Within HSE06, nickel on the zirconium site in monoclinic zirconia (charge +1, spin 1/2, about C1 symmetry, nucleus: Zr with 7 O at 2.04 to 2.26 Å, 4.23 Å from the atom with the most spin) (remark: hardly checked against measurements for such a metal; a lower, rearranged state exists; the isotropic part is numerically unsure by about 3 MHz; the isotropic part lacks core polarization) is found to have a zirconium-91 principal hyperfine coupling (smallest in magnitude) of -0.46 MHz, a ⁹¹Zr principal hyperfine coupling constant of intermediate magnitude of -0.57 MHz and a ⁹¹Zr principal hyperfine coupling constant of largest magnitude of -1.37 MHz.